| crystal | space group | method | result | measured |
|---|---|---|---|---|
| MgAl2O4 spinel | Fd-3m | HSE | computed smallest direct gap 7.223 eV | - |
| antimony selenide | P-3m1, no. 164 | HSE12s | computed band gap 0.40 eV | Sb2Se3 (Pnma): band gap 1.2 eV (300 K) |